Calculated properties

[r2SCAN+rVV10//rev-vdW-DF2] the reaction RuCl4* → RuCl3* + Cl* on Ru(0001) precovered with 5.9 Cl per nm², 1.02 nm² cell (remark: the same calculation in rev-vdW-DF2 missed its lab check on clean surfaces' barriers; the barrier may be too high, as the path starts above the reactants' lowest state; any barrier to entering the layer is left out; only an estimate, as no saddle converged; may be bound too weakly, as this method favours another spin): ETS − E(gas-phase reactant) = -2.55 eV
[rev-vdW-DF2] the reaction H2O2* → OOH* + H* on Ir(111) precovered with 2.9 PF3 per nm², 1.03 nm² cell (remark: this method missed its lab check on clean surfaces' barriers; any barrier to entering the layer is left out; a reactant or product has no intact minimum; further bonds break past the saddle): ETS − E(gas-phase reactant) = -0.06 eV
[r2SCAN+rVV10//rev-vdW-DF2] Mo(acac)3* → Mo(CH₃C(O)CC(CH₃)O)(acac)2* + H* on Al-modified Mo(110) (Al coverage 14.3 nm⁻²), 1.75 nm² cell, acac: acetylacetonate (remark: the same calculation in rev-vdW-DF2 missed its lab check on clean surfaces' barriers): ETS − E(gas-phase reactant) = -1.14 eV
[rev-vdW-DF2] AlCl₃* → AlCl₂* + Cl* on Al/Ni-terminated NiAl(110) with 8.5 preadsorbed CO per nm², 0.94 nm² cell (remark: this method missed its lab check on clean surfaces' barriers; the barrier may be too high, as the path starts above the reactants' lowest state; the saddle has no imaginary mode on a rigid slab; any barrier to entering the layer is left out): ETS − E(gas-phase reactant) = -0.22 eV
[RPBE//rev-vdW-DF2] elementary step *CH₃CH₂OH → *CH₃CH₂O + *H on Rh(111) in the presence of 1.9 adsorbed MeCp per nm², 1.57 nm² cell (remark: any barrier to entering the layer is left out): ETS − E(gas-phase reactant) = 1.00 eV
[rev-vdW-DF2] elementary step Si₂Cl₆* → 2 SiCl₃* on a Mo₃Si(110) slab with Si termination and 3.0 PF₃/nm² precoverage, 1.35 nm² cell (remark: this method missed its lab check on clean surfaces' barriers; the layer rearranges into a higher form than its reference, and a lower one may exist; any barrier to entering the layer is left out; only an estimate, as no saddle converged): ETS − E(gas-phase reactant) = 0.02 eV